Simulation summary

Q: What does r²SCAN+rVV10 on rescaled PBEsol geometries give for the step running along the [1-10] direction on the (110) facet of RuAl (Pm-3m) (stepped (4 4 -1) surface, terraces 11.9 Å across, non-reconstructed one-layer step, edge termination of second-lowest PBEsol formation energy with chemical potentials halfway between their limits, most undercoordinated atom Ru (7 neighbors), depleted in Al by 0.5 atoms per repeat length relative to bulk and terraces) (remark: run without spin, though a magnetic state lies lower; rough, as it depends on the slab's thickness; such dipoles came out smaller than the few measured ones)?
A: The step dipole moment per period (positive if it lowers the work function) is -0.016 D.

Task: estimate the transition-state theory on optB88-vdW//r²SCAN+rVV10 result for MoO2Cl2 adsorbed on a full inhibitor layer of hexamethyldisilazane (bound by SiMe3(NHSiMe3) + H* → SiC3H9* + SiC3H11N; 2.8 per nm²), less one molecule per cell, on non-crystalline SiO2 with 4.1 surface OH groups per square nanometer (surface cell area 1.45 nm², p = 10 Pa) (remark: not checked against measurements; one patch of a glass that a learned potential made; the slab has a lower form; with estimated vibrations).
Answer: log10 of the equilibrium fractional coverage by the intact molecule, ignoring reactions (400 °C) -8.3

Q: What does GGA-PBEsol give for anatase TiO2 with 1 Er for Ti and 1 F for O in 8 formula units (lowest arrangement found, stress-free, space group Cm, the ideal anatase cell's axes a ≤ b) (remark: not checked against measurements; functionals disagree on whether it's polar; the cell is polar, so this may be a frozen ferroelectric's response; includes local shifts around the defects)?
A: The ionic polarization from formal charges is 4.8 μC/cm².

Task: estimate the HSE06-D3//r²SCAN+rVV10 result for SiMe3(NMe2) adsorbed on bare GaN(10-10) (associative (non-dissociative) adsorption at 1.01 nm⁻²) (remark: not checked against measurements; at best metastable, as a reacted form is lower in r2SCAN+rVV10).
Answer: adsorption energy (negative if bound) -1.85 eV

Task: estimate the RPBE//r²SCAN+rVV10 result for the reaction O-H* + ZrCp(NMe2)3 → O-Zr(C5H5)(NMe2)2* + HNMe2 (first ligand exchange) on hydroxylated monoclinic HfO2(001) with 7.6 bridging OH/nm² (slab model with a 1.06 nm² lateral cell) (remark: not checked against measurements; includes a rearrangement after desorption).
Answer: desorption energy of the gaseous product -0.21 eV

Task: estimate the HSE06 ΔSCF on r²SCAN geometries result for an oxygen–oxygen defect pair (O_{i}–O_{i}) in α-Al2O3 (R-3c) (charge 0, atom: Al with 6 O at 1.80 to 2.10 Å, 1.8 Å from the defect) (remark: such values missed their lab check, which had only other elements).
Answer: core-level Al 2p binding-energy shift (relative to the perfect crystal) -0.40 eV

Task: estimate the rev-vdW-DF2//r²SCAN+rVV10 result for the reaction SiH3CH3(g) → SiH2CH3* + H* (dissociative adsorption) at the two atoms of the upper terrace's last dimer (bare Si and bare Si) on bare Si(001)-(2×1) surface with rebonded SB steps (slab model with a 4.73 nm² lateral cell) (remark: not checked against measurements; the steps were kept buckled, though a level form with spins is lower in some methods).
Answer: reaction energy (from the separated reactants to the product) -1.98 eV

Task: estimate the ωB97M-V/SMD//B3LYP-D4 result for the aqueous cleavage of the Si-O bond of Si(CH3)-O at a corner of the cage Si4O6, whose other corners bear H (a cluster model of a low-k organosilicate) by HF (associative pathway, 3 additional explicit waters, etchant concentration 1 mol/L) (remark: this method missed its lab check).
Answer: Gibbs energy of the reactant complex relative to the separated reactants (25 °C) 34.5 kJ/mol, Gibbs energy of the first transition state relative to the separated reactants (Si-F forms and H transfer, 25 °C) 58.6 kJ/mol, Gibbs energy of the intermediate relative to the separated reactants (adduct, 25 °C) 54.8 kJ/mol and Gibbs energy of the product complex relative to the separated reactants (25 °C) -46.5 kJ/mol

Q: What does r²SCAN+rVV10 give for the reaction O-H* + HfCpCl3 → O-Hf(C5H5)Cl2* + HCl (HfCpCl3 = trichloro(cyclopentadienyl)hafnium) on Cu2O(100) with 5.6 bridging OH per 100 Å² (model for the native oxide on copper) (1.43 nm² of surface per supercell)?
A: The H-Cl distance at the transition state (a bond that the reaction forms) is 1.69 Å, the Hf-O distance at the transition state (a bond that the reaction forms) is 2.04 Å, the O-H distance at the transition state (a bond that the reaction breaks) is 1.11 Å, the Hf-Cl distance at the transition state (a bond that the reaction breaks) is 3.47 Å, the lower bound on the transition state's imaginary frequency is 42 cm-1 and the zero-point correction to the transition-state energy (relative to the separated reactants) is -0.07 eV.

Q: What does r²SCAN give for an O atom (bonded to 1 Ga and 3 Zn; 3.17 Å from the defect) at an O vacancy (charge +2; the missing O was bonded to 3 In and 1 Zn; nearest metals Zn at 1.7 Å, In at 2.2 Å, In at 2.3 Å, Ga at 3.1 Å and Ga at 3.3 Å) in amorphous InGaZnO4 (remark: such values missed their lab check; a learned potential made the glass; includes a lasting rearrangement of the glass)?
A: The quadrupole coupling C_Q of ¹⁷O is -3.19 MHz and the field-gradient asymmetry η is 0.81.

Q: What does transition-state theory on optB88-vdW//r²SCAN+rVV10 give for tetrakis(dimethylamido)hafnium adsorbed on a full inhibitor layer of 3-hexyne (bound by hexyne → C6H9* + ½ H2; 3.2 per nm²), less one molecule per cell, on clean Ru(0001) surface (surface cell area 1.57 nm², p = 10 Pa) (remark: not checked against measurements; a better pose may have been missed; with estimated vibrations)?
A: The log10 of the equilibrium fractional coverage by the intact molecule, ignoring reactions (250 °C) is -8.0.

Task: estimate the PBEsol on HSE06 geometries result for the mean line of the regular Si atoms inside the Si in a stack of Hf0.5Zr0.5O2/SiO2 on Si(001) (remark: one small model of the interface; the frozen core made Si's shifts 12% too large in test molecules).
Answer: standard deviation over atoms of the initial-state Si 2p shift 0.07 eV